Calculated properties

Task: estimate the LDA+U result for Sr2MnFeO6 (space group P4/mmm, #123).
Answer: calculated E_gap 0.0 eV

Task: estimate the PET-OMat-S (machine-learned potential) result for Hf3Si3N8 (space group R3).
Answer: formation enthalpy -1.2 eV per atom